Computed values

| formula | symmetry | theory | density [g/cm³] | mean distance to the nearest neighbour [Å] | lattice constant a [Å] | lattice constant c [Å] | mean distance from the Li site to its first shell of neighbours [Å] |
|---|---|---|---|---|---|---|---|
| YLiOTe | P3m1 | DFT-PBE | 4.617 | 2.187 | 4.055 | 6.047 | 1.931 |